With r2SCAN, we obtain for Hf5C4O (R-3m) (-3% uniaxial strain along [11-20]) a DOS near EF (about ±0.2 eV) of 0.269 states/eV per atom, an E(ε) − E(0) of 15.74 meV atom⁻¹ and an axial stress under uniaxial loading (tensile positive) of -13.73 GPa.

With LDA, we obtain for the yttrium nickel manganese germanide Y2Ni3MnGe4 (P-4m2) a DOS near EF (about ±0.2 eV) of 0.579 states/eV per atom and a highest spin moment of any atom of 2.507 Bohr magnetons.

Calculations on HfSe3 (P21/m) (-3% biaxial strain in the (001) plane, other dimensions held) with LDA yield a DOS near EF (about ±0.2 eV) of 0.153 states/eV per atom.

With PBEsol, we obtain for the Ta-Nb-W compound Ta4Nb3W (P4/mmm) (uniaxially strained by -0.8% along [100]) a DOS near EF (about ±0.2 eV) of 1.221 states/eV per atom, an E(ε) − E(0) of 0.777 meV atom⁻¹ and an axial stress under uniaxial loading (tensile positive) of -1.480 GPa.

With PBEsol+SOC, we obtain for the Ti-W-Cu compound TiW2Cu (P4mm) a DOS near EF (about ±0.2 eV) of 0.931 states/eV per atom and an average Fermi velocity of 2.235 10⁵ m/s.

With r2SCAN, we obtain for the lead tin mercury telluride PbSn2HgTe4 (Cmmm) a DOS near EF (about ±0.2 eV) of 0.205 states/eV per atom.

Calculations on the chromium vanadium phosphide CrV3P4 (Pm) (-1% (001) biaxial strain) with vdW-DF-cx (remark: doubtful: the average over energy may be far from the value at the Fermi level itself, and can even change the other way) yield a DOS near EF (about ±0.2 eV) of 0.537 states/eV per atom.

Calculations on Bi2PS (R-3m) (on the lattice of Bi2AsS) with LDA (remark: doubtful) yield a DOS near EF (about ±0.2 eV) of 0.527 states/eV per atom.

With WC, we obtain for the Nb-Ni compound NbNi2 (Fd-3m) a DOS near EF (about ±0.2 eV) of 1.697 states/eV per atom.

With SCAN+rVV10, we obtain for InGa2B2Bi5 (R3m) a DOS near EF (about ±0.2 eV) of 0.181 states/eV per atom.

Calculations on Sr4CaZn (P4/mmm) (-1.2% biaxial strain in the (001) plane) with optPBE-vdW yield a DOS near EF (about ±0.2 eV) of 1.148 states/eV per atom, an E(ε) − E(0) of 0.939 meV atom⁻¹ and an average of the two in-plane principal stresses (tension taken as positive) of -0.326 GPa.

With r2SCAN, we obtain for the Pu-Rh compound PuRh3 (Pm-3m) (+1.2% (111) biaxial strain) a DOS near EF (about ±0.2 eV) of 2.552 states/eV per atom, an average Fermi velocity of 1.594 10⁵ m/s, an E(ε) − E(0) of 4.339 meV atom⁻¹ and an average of the two in-plane principal stresses (tension taken as positive) of 3.569 GPa.

With PBEsol, we obtain for the Ni-Rh-Al compound NiRhAl2 (Imm2) (in the NiAgAl2 lattice) a DOS near EF (about ±0.2 eV) of 0.685 states/eV per atom and an average Fermi velocity of 3.638 10⁵ m/s.

Calculations on the La-Ru-Ag compound La4RuAg3 (Pmm2) with r2SCAN yield a DOS near EF (about ±0.2 eV) of 0.775 states/eV per atom, a G_VRH of 13.59 GPa, a Hill-averaged Young's modulus of 37.58 GPa, a polycrystalline Poisson's ratio ν (Hill average) of 0.383, a vL (polycrystal) of 3.116 km s⁻¹ and a vt (polycrystal) of 1.356 km s⁻¹.

Calculations on the W-Au-Ni compound WAu3Ni (C2/c) with PBEsol yield a DOS near EF (about ±0.2 eV) of 0.696 states/eV per atom.

With LDA, we obtain for the Ti-Ir-Ga compound TiIr2Ga (I4/mmm) (-3% uniaxial deformation along [001], cell otherwise fixed) a DOS near EF (about ±0.2 eV) of 0.251 states/eV per atom and an average Fermi velocity of 6.884 10⁵ m/s.